Calculated properties

formula, system, theory, kinetic energy of the GaF centre-of-mass motion normal to the surface after 9.01 fs [eV], kinetic energy of the GaF centre-of-mass motion normal to the surface after 19.04 fs [eV], kinetic energy of the GaF centre-of-mass motion normal to the surface after 29.08 fs [eV], kinetic energy of the GaF centre-of-mass motion normal to the surface after 41.99 fs [eV], kinetic energy of the GaF centre-of-mass motion normal to the surface after 55.82 fs [eV], kinetic energy of the GaF centre-of-mass motion normal to the surface after 71.67 fs [eV]
"rearranged form of bare β-Ga2O3(010), then modified (O replaced by 2 F: 0.7 per nm²)", "recoil ejection of GaF from the surface, Ga at z_top − 0.53 Å (z_top = highest atom), GaF kicked as one unit along the outward normal with its shared ligands, bonded to the surface via 3 Ga-O and 1 F-Ga, A = 1.37 nm², T = 0 K, 16.23 eV recoil, single trajectory", r2SCAN molecular dynamics, 14.31, 11.08, 8.43, 6.52, 5.33, 4.30